Calculations on AlMe3 adsorbed on hydroxylated monoclinic HfO2(-111), with 2.3 terminal OH and 2.3 bridging OH per nm² (coverage 0.76 per nm², intact) with ωB97M-V//r²SCAN+rVV10 (remark: not checked against measurements) yield an adsorption energy (against half a free Al2Me6 molecule) of -1.67 eV. With transition-state theory on r²SCAN-D4//PBE0-D3(BJ) with Lindemann falloff, we obtain for the gas-phase reaction Al(CH3CH(CH2)CH3)Cl2 → AlHCl2 + CH3C(CH2)CH3 (remark: the same calculation in ωB97M-V missed its lab check on main-group rates; the saddle lies below the separated products) a log10 of the rate constant in s⁻¹ (300 °C, in 100 Pa of N2) of 2.9.